Computed values

orthorhombic BaPd (space group Cmcm) by r²SCAN => ρ 6.61 g/cm³, crystal binding energy relative to isolated atoms 3.65 eV/atom, DOS(E_F) 0.139 per eV per atom
monoclinic Cs6Pb5InBr18 (space group P2_1) by r2SCAN+rVV10 => ρ 4.85 g/cm³, formation energy with respect to competing phases 30 meV atom⁻¹, crystal binding energy relative to isolated atoms 3.10 eV/atom